Calculated properties

HfNbC (Fmmm) was studied in PBEsol+DMFT, where its largest screened d-shell local moment in the paramagnetic phase equals 0.043 μB, its instantaneous d-shell moment (maximum over sites) equals 1.684 μB and its m*/m_band equals 1.042.
Within PBEsol+DMFT, BaNiSO (Cmcm) is found to have a largest screened d-shell local moment in the paramagnetic phase of 1.808 μB and an instantaneous d-shell moment (maximum over sites) of 1.870 μB.
Within PBEsol+DMFT, Rb₂VI₃F (Immm) is found to have a largest screened d-shell local moment in the paramagnetic phase of 2.992 μB and an instantaneous d-shell moment (maximum over sites) of 3.043 μB.
B1 TiC was studied in PBEsol+DMFT, where its largest screened d-shell local moment in the paramagnetic phase equals 0.000 μB, its instantaneous d-shell moment (maximum over sites) equals 1.484 μB and its m*/m_band equals 1.037.
Within PBEsol+DMFT, ZrPdSn (F-43m) (+1% biaxial strain in the (111) plane) is found to have a largest screened d-shell local moment in the paramagnetic phase of 0.000 μB and an instantaneous d-shell moment (maximum over sites) of 0.804 μB.
Within PBEsol+DMFT, VW₂N₃ (Cm) is found to have a largest screened d-shell local moment in the paramagnetic phase of 0.237 μB, an instantaneous d-shell moment (maximum over sites) of 1.734 μB and a m*/m_band of 1.164.
PdTe (Cmcm) was studied in PBEsol+DMFT, where its largest screened d-shell local moment in the paramagnetic phase equals 0.026 μB, its instantaneous d-shell moment (maximum over sites) equals 0.740 μB and its m*/m_band equals 1.028.
Within PBEsol+DMFT, Sr₂CuO₃ (Immm) (uniaxially strained by -1% along [001]) (remark: doubtful: the run may have ended in a false, metastable or unconverged electronic or spin state) is found to have a largest screened d-shell local moment in the paramagnetic phase of 0.127 μB and a m*/m_band of 1.562.
TiNbGe (I4/mmm) was studied in PBEsol+DMFT, where its largest screened d-shell local moment in the paramagnetic phase equals 0.129 μB, its instantaneous d-shell moment (maximum over sites) equals 1.712 μB and its m*/m_band equals 1.146.
RuNiCuGa (F4̄3m) was studied in PBEsol+DMFT, where its largest screened d-shell local moment in the paramagnetic phase equals 0.236 μB, its instantaneous d-shell moment (maximum over sites) equals 1.463 μB and its m*/m_band equals 1.333.
Within PBEsol+DMFT, PdMn₃B₂ (Fmm2) is found to have a largest screened d-shell local moment in the paramagnetic phase of 2.827 μB and an instantaneous d-shell moment (maximum over sites) of 3.190 μB.
Within PBEsol+DMFT, MoSiGe (P3₂12) is found to have a largest screened d-shell local moment in the paramagnetic phase of 0.000 μB and an instantaneous d-shell moment (maximum over sites) of 1.695 μB.
Within PBEsol+DMFT, L12 MnPt₃ (Pm3̄m) is found to have a largest screened d-shell local moment in the paramagnetic phase of 3.956 μB and an instantaneous d-shell moment (maximum over sites) of 4.062 μB.
Sr₂ZrPdO₆ (Fm3̄m) was studied in PBEsol+DMFT, where its largest screened d-shell local moment in the paramagnetic phase equals 0.000 μB and its instantaneous d-shell moment (maximum over sites) equals 1.094 μB.
Within PBEsol+DMFT, omega-phase Nb is found to have a largest screened d-shell local moment in the paramagnetic phase of 0.102 μB, an instantaneous d-shell moment (maximum over sites) of 1.747 μB and a m*/m_band of 1.115.
Sr2PdPt (R3m) (on the lattice of Sr2PdCu) was studied in PBEsol+DMFT, where its largest screened d-shell local moment in the paramagnetic phase equals 0.033 μB, its instantaneous d-shell moment (maximum over sites) equals 0.556 μB and its m*/m_band equals 1.012.